{"formula": "baddeleyite-type HfO₂", "case": "fluorine atom occupying an oxygen lattice site paired with a vacancy on the oxygen sublattice, 4-fold Hf-coordinated O site (mean distance 2.20 Å) and 3-fold Hf-coordinated O site (mean distance 2.08 Å), total magnetic moment 1 μB for q = 0 and 0 μB for q = -1", "xc": "DD-r2SCAN", "remark": "such values missed their lab check", "vertical photoionization energy for electron emission from charge state -1 [eV]": 1.41}